Calculated properties

Compound & Symmetry & System & Method & Calculated Kane energy parameter of the lowest vertical band-to-band transition [eV] \\
\hline
Sn3Cs4I2Br10 & C2/m, No. 12 & gap: HSE06, wavelength: 1550, thickness: 500 & r²SCAN+rVV10 & 0.42 \\